| formula | space group | case | theory | remark | result |
|---|---|---|---|---|---|
| interstitial H in amorphous In-Ga-Mg-O with an In:Ga:Mg atomic ratio of 1:1:1 | - | mean over samples | HISS | a learned potential made the glass; the activation energy is too high, to judge by measurements on In-Ga-Zn oxides | long-range migration barrier from the deepest site (charge +1) 1.54 eV |
| MgZn3Se4 | P-43m | point defect Mo_Mg, an ordered alloy, with the pure elements as reservoirs | HSE06 | a hybrid suits this metal reservoir poorly; not checked against measurements | formation energy with Fermi level in mid gap 3.91 eV; most stable charge with Fermi level in mid gap 1 e; formation energy with Fermi level at valence band top (charge +2) 1.57 eV; formation energy with Fermi level at valence band top (charge +1) 2.59 eV; formation energy with Fermi level at valence band top (charge 0) 4.23 eV; formation energy with Fermi level at valence band top (charge -1) 6.82 eV |
| germanium (Ge) | - | As_Ge-Bi_Ge associate, net spin 0 μB at charge +2 and 1 μB at charge +1 | HISS | one charge is never the lowest (negative U); the pair isn't bound at some charges; this method missed its lab check | transition level above valence band (+2/+1) 0.61 eV; transition level below conduction band (+2/+1) 0.46 eV |
| NiSi2 | Fm-3m | Ge migration by the interstitial mechanism | r2SCAN | - | Bader charge of Ge (in the lowest state) 0.00 e; magnetic moment of Ge (in the lowest state) 0 μB; relaxation volume (in the lowest state) 29.9 Å³; shortest Ge-Ni distance (in the lowest state) 2.37 Å; shortest Ge-Si distance (in the lowest state) 2.39 Å |
| unsupported (011) nanosheet comprising 6 cationic layers of orthorhombic Pca21-ZrO2 | - | polar axis c, with 1 × (OH⁻ added on the positive face and H⁺ added on the negative face) per 38 Å² cell | LDA on r2SCAN+rVV10 geometries | not checked against measurements; the bare film is only metastable | energy change from the bare film (per pair of charges put on the faces, taking up H2O, negative if favorable) -3.310 eV |
| rutile titanium(IV) oxide | P42/mnm | point defect Ta_Ti, charge 0, spin 1/2, about C2v symmetry, nucleus: Ti with 6 O at 1.86 to 2.03 Å, 2.86 Å from the atom with the most spin, the higher in isotropic coupling's size of 2 such | r2SCAN on HSE06 geometries | hardly checked against measurements for such a metal; the defect's images may have set the spin's place; the orbital term is left out, and may be large; in a test radical the isotropic part was over 25% off the all-electron value | axial ⁴⁷Ti hyperfine coupling b (A∥ = a + 2b) -1.51 MHz |
| amorphous In-Zn oxide (In:Zn = 2:1) | - | O atom (bonded to 2 In and 2 Zn at 1.97 to 2.27 Å), defect-free, quenched sample 3 | HSE06 on r2SCAN geometries | such values missed their lab check; a learned potential made the glass | quadrupole coupling C_Q of ¹⁷O 4.00 MHz |
| RP-type layered perovskite Sr4Ti3O10 | - | (001) film clamped to the lattice of LaNiO3, space group Cmce, the ideal Ruddlesden-Popper cell's axes a ≤ b | PBEsol | the same calculation in r2SCAN+rVV10 missed its lab check; the Ruddlesden-Popper cell can't hold tilts that may lower it; r2SCAN+rVV10 missed a lab check of how strain shifts anatase's soft mode | soft-mode frequency along a 127 cm-1; soft-mode frequency along b 127 cm-1; soft-mode frequency along c 157 cm-1; soft-mode share of the ionic permittivity along a 0.15; soft-mode share of the ionic permittivity along b 0.15; soft-mode share of the ionic permittivity along c 0.11 |
| Hf at the Cu/TiN coincidence phase boundary with (111) planes facing each other and Ti-terminated TiN | - | one solute atom per 0.66 nm², matched at 4:3 surface cells, rotated by 30°, TiN strained by -2.4% and -2.4% | r2SCAN | this method missed its lab check; an idealized interface, with no sites tried inside the TiN; the conductor would break within itself first | Rice-Wang change in the work of separation per solute atom (negative if embrittling) (solute on the TiN fracture surface) 1.01 eV; change in the work of separation per area (solute on the TiN fracture surface) 0.24 J/m² |
| ligand-exchange reaction (cod)PtH(CH3) + AlH3 → (cod)PtH2 + AlH2(CH3) in the gas phase | - | cod: 1,5-cyclooctadiene | ωB97X-D3(BJ) | - | Pt-H distance (new bond in the first product) 1.59 Å; Pt-H Mayer bond order (new bond in the first product) 0.91; Hirshfeld charge on the Pt in the first product 0.17 e; Al-C distance (new bond in the second product) 1.95 Å; Al-C Mayer bond order (new bond in the second product) 1.07; Hirshfeld charge on the Al in the second product 0.52 e |
| gaseous CH2=C=O | - | name: ketene | binary-encounter-Bethe (BEB) theory on G0W0 levels//ωB97X-D3(BJ) | not checked against measurements | electron energy at the peak of the ionization cross section 84 eV |
| amorphous oxide of In and Ga in the atomic ratio 3:1 | - | O atom (bonded to 2 In and 1 Ga; to 1 In and 2 Ga without the defect; 2.75 Å from the defect) at an O vacancy holding one H (charge -1; as H on metal; the missing O was bonded to 2 In and 2 Ga; nearest metals Ga at 1.8 Å, In at 2.3 Å, In at 2.6 Å, Ga at 3.4 Å and Ga at 3.5 Å) | LAK on r2SCAN geometries | such values missed their lab check; a learned potential made the glass; the structure isn't a minimum in HSE06; it may ionize in a larger cell; metals trap two of the electrons, and in HSE06 such forms are almost never as stable as charge +1; includes a lasting rearrangement of the glass | quadrupole coupling C_Q of ¹⁷O 5.33 MHz |